Compound  Case  Method  Remark  Result
amorphous TiO2 film surface with an areal OH density of 4.1/nm²  reaction O-H* + RuO4 → O-RuO3(OH)*, 1.46 nm² periodic slab model  ωB97M-V//r2SCAN+rVV10  not checked against measurements; its electronic state is in doubt; one patch of a glass that a learned potential made  reaction energy to the adsorbed products, relative to the separated reactants 0.37 eV
CH3CH2I* → C2H5* + I* on Ir(111)  -  rev-vdW-DF2  not checked against measurements  reaction energy for separately adsorbed reactants and products -1.28 eV
*(CH3)3CN + *O → *CH3C(CH2)(CH3)N + *OH on Mo(111)  -  rev-vdW-DF2  not checked against measurements  reaction energy for separately adsorbed reactants and products 0.44 eV
reaction Al(N(CH3)2)(acac)* → Al(acac)* + N(CH3)2* on Al-terminated θ-CuAl2(001)  acac: acetylacetonate  rev-vdW-DF2  this method puts whole depositions too far uphill; the surface itself rearranges  reaction energy for separately adsorbed reactants and products 0.68 eV
CH3NH* → CH3N* + H* on Cu(111)  -  optB88-vdW//rev-vdW-DF2  not checked against measurements  reaction energy for separately adsorbed reactants and products 0.35 eV
cyclo[CCHCHCHCHCH]* ⟶ cyclo[CCCHCHCHCH]* + H* on Mo3Si(110) with Si termination  -  r2SCAN+rVV10//rev-vdW-DF2  not checked against measurements  reaction energy for separately adsorbed reactants and products 0.40 eV
SiF3* → SiF2* + F* on Ru(0001)  -  rev-vdW-DF2  not checked against measurements  reaction energy for separately adsorbed reactants and products 0.71 eV
otherwise H-covered Si(001)-2×1  reaction BH3(g) → BH2* + H* (dissociative adsorption) at the two atoms of one dimer (bare Si and bare Si), 2.36 nm² cell  rev-vdW-DF2//r2SCAN+rVV10  not checked against measurements  reaction energy ΔE, separated reactants → product -2.09 eV
surface decomposition of CH3NH* to CH2NH* + H* on the Si termination of TiSi2(111) in the C54 phase  -  r2SCAN+rVV10//rev-vdW-DF2  not checked against measurements  reaction energy for separately adsorbed reactants and products 0.29 eV
the reaction SiH2Cl* → SiHCl* + H* on Si-terminated IrSi(011) (axes b < a < c)  -  RPBE//rev-vdW-DF2  not checked against measurements  reaction energy for separately adsorbed reactants and products -0.24 eV
Al(N(CH3)2)3F* → Al(N(CH3)2)2F* + N(CH3)2* on the Al-terminated Al3Ta(110) surface  -  r2SCAN+rVV10//rev-vdW-DF2  this method puts whole depositions too far uphill  reaction energy for separately adsorbed reactants and products -1.02 eV
amorphous Si3N4 with 4.3 NH2 and 4.3 NH per 100 Å² of surface  reaction N-H* + Ru(dmpd)2 → N-Ru(dmpd)* + Hdmpd (Ru(dmpd)2 = bis(2,4-dimethylpentadienyl)ruthenium) at a full inhibitor layer of acetic acid (bound by AcOH + NH2* → C2H3O2* + NH3; 4.3 per nm²), 1.16 nm² periodic slab model  HSE06-D3(BJ)//r2SCAN+rVV10  not checked against measurements; its edge-sharing tetrahedra may be unusually reactive; one patch of a glass that a learned potential made; the slab has a lower form  overall energy change of reaction from isolated reactants to isolated products 1.61 eV